{"formula": "Hf4CS(0001) surface", "sg": "P6_3/mmc", "case": "different surface termination", "xc": "r²SCAN", "surface energy [J/m2]": 2.1}
{"formula": "BaSrPdAg(331) surface", "sg": "F-43m", "xc": "r2SCAN+rVV10", "surface energy [J/m2]": 0.7}
{"formula": "Mg2PtTe(10-17) surface", "sg": "R-3m", "xc": "r2SCAN+rVV10", "surface energy [J/m2]": 0.1}
{"formula": "CaNi2As2(103) surface", "sg": "I4/mmm", "case": "spin-paired calculation", "xc": "r2SCAN+rVV10", "surface energy [J/m2]": 0.9}
{"formula": "ThCr2Si2-type BaPd2As2(103) surface", "sg": "I4/mmm", "xc": "r2SCAN+rVV10", "surface energy [J/m2]": 0.7}
{"formula": "RbIn3Br4(01-1) surface", "sg": "P-1", "xc": "r2SCAN+rVV10", "surface energy [J/m2]": 0.2}
{"formula": "RbLi3Pt6", "sg": "P-62m", "case": "(0001) surface, another cut", "xc": "PBE", "surface energy [J/m2]": 0.5}
{"formula": "SrNiN(102) surface", "sg": "P4_2/mmc", "xc": "r²SCAN", "surface energy [J/m2]": 1.2}
{"formula": "SrAuPb(110) surface", "sg": "F-43m", "xc": "r²SCAN", "surface energy [J/m2]": 0.6}
{"formula": "rock-salt ZrO(111) surface", "case": "different surface termination", "xc": "r2SCAN+rVV10", "surface energy [J/m2]": 1.1}
{"formula": "Ce2N2Te", "sg": "P-3m1", "case": "(01-11) surface", "xc": "r2SCAN+rVV10", "surface energy [J/m2]": 0.8}
{"formula": "ZrSeS(100) surface", "sg": "C2/m", "xc": "r2SCAN+rVV10", "surface energy [J/m2]": 0.2}